DFT results

## rhombohedral Li2Cu3Si [#166]
r2SCAN results
ΔHf: -0.20 eV per atom

## tetragonal Pr2PtO4 [#139]
r2SCAN results
ΔHf: -2.69 eV per atom

## tetragonal calcium nickel nitride [#131]
r2SCAN results
ΔHf: -0.76 eV per atom

## monoclinic Cs2SnAs2Se9 [#4]
r²SCAN+rVV10 results
ΔHf: -0.54 eV per atom

## rhombohedral Hf3Ru4In [#166]
r2SCAN results
ΔHf: -0.71 eV per atom

## orthorhombic Sc2MgIr3 [#65]
r2SCAN results
ΔHf: -0.90 eV per atom

## hexagonal BaInSn [#194]
r2SCAN results
ΔHf: -0.70 eV per atom

## orthorhombic Cd2ZnTe2Se [#44]
r2SCAN results
ΔHf: -0.62 eV per atom

## monoclinic ordered GeTe0.2Se0.8 [#12]
r²SCAN+rVV10 results
ΔHf: -0.13 eV per atom

## monoclinic Ca16AuSi7O32 [#8]
HSEsol results
ΔHf: -3.02 eV per atom

## orthorhombic lutetium sesquisulfide [#70], NSP calculation
r2SCAN results
ΔHf: -2.33 eV per atom

## monoclinic TiMo3As4 [#6]
r2SCAN results
ΔHf: -0.47 eV per atom

## monoclinic Fe8Co2Ge [#12]
r2SCAN results
ΔHf: -0.07 eV per atom

## trigonal strontium zincate [#152]
r2SCAN results
ΔHf: -2.30 eV per atom

## Ruddlesden–Popper Ca3Mn2O7 [#36]
HSE06 results
ΔHf: -2.43 eV per atom

## monoclinic Ca3PdGe3 [#12]
r2SCAN results
ΔHf: -0.80 eV per atom